Formula; Symmetry; Functional; Result
tetragonal Ti4Rh5Al; No. 123; r2SCAN; "unscreened Drude plasma frequency ħω_p 4.30 eV; smallest principal value of unscreened ħω_p 4.05 eV; first (lowest) plasmon energy 12.60 eV; solar energy absorption of an opaque layer 42 %; T_vis of a 10 nm film 25 %; width of the hyperbolic frequency range 0.00 eV"
Mg3ZrPd12; P4/mmm; r2SCAN; "unscreened Drude plasma frequency ħω_p 4.17 eV; smallest principal value of unscreened ħω_p 3.35 eV; solar energy absorption of an opaque layer 38 %; T_vis of a 10 nm film 18 %; width of the hyperbolic frequency range 0.00 eV; average interband ε₂ between 800 and 2500 nm 34"